First-principles data

PBE predicts that the Co₂AlSi₂ (0001) surface (#164) (9.3 Å thick film) has a surface energy of 1.60 J/m².
PBEsol gives the rutile-type iridium(IV) oxide (100) surface (6.7 Å thick film) a surface energy of 2.23 J/m².